When C on O's site in HfZrO4 (Pc) (on the O site with 2 Hf + 2 Zr neighbours at a mean 2.19 Å, net spin 1 μB at charge +3 and 0 μB at charge +2) is calculated with HSE06 (remark: it has rearranged away from the named sites; such barriers missed their lab check, and real ones can be far lower), the classical capture barrier from the configuration-coordinate curves (electron capture at charge +3) is 0.75 eV and the Marcus capture barrier (electron capture at charge +3) is 0.52 eV.